Simulation summary

phonons alone in PBEsol, at 300 K run on Cu3Se2S (space group Amm2) finished: electron λ_mfp(300 K) = 8.6 nm
phonons alone in r2SCAN, at 300 K run on MgPd2Cu (space group Fm-3m) finished: electron λ_mfp(300 K) = 48.0 nm
phonons alone in PBEsol, at 300 K run on PbTaSe2 (space group P-6m2) finished: electron λ_mfp(300 K) = 7.8 nm
phonons alone in PBEsol, at 300 K run on Ti4InC2S (space group P-6m2) finished: electron λ_mfp(300 K) = 15.1 nm
phonons alone in PBEsol, at 300 K run on K4Cl (space group P-3m1) finished: electron λ_mfp(300 K) = 26.3 nm
phonons alone in PBEsol, at 300 K run on BaYAu2Si2 (space group P-3m1) finished: electron λ_mfp(300 K) = 3.0 nm
phonons alone in r2SCAN, at 300 K run on NbTc2Sb (space group Fm-3m) finished: electron λ_mfp(300 K) = 16.8 nm
phonons alone in PBEsol, at 300 K run on ReBe4Si (space group F-43m) finished: electron λ_mfp(300 K) = 5.3 nm
phonons alone in PBEsol, at 300 K run on RbAgCd4As2 (space group R-3m) finished: electron λ_mfp(300 K) = 33.3 nm
phonons alone in PBEsol, at 300 K run on Li3Tl (space group Fm-3m) finished: electron λ_mfp(300 K) = 7.2 nm
phonons alone in PBEsol, at 300 K run on ScAlGe (space group I4/mmm) finished: electron λ_mfp(300 K) = 7.1 nm
phonons alone in PBEsol, at 300 K run on full-Heusler LiIrGa2 finished: electron λ_mfp(300 K) = 5.3 nm